Simulation summary

When Cs2MgHf2Te6 in C2/m is calculated with r2SCAN+rVV10, the formation energy per atom is -1.11 eV/atom.